1. melilite-type Sr2MnSi2O7: EV93 highest spin moment of any atom 4.444 μB
2. Ge3Bi11SeTe21 (P31m, #157): LDA (remark: doubtful: the moment doesn't fit the electron count, so bands are partly filled on this k-mesh) highest spin moment of any atom 0.077 μB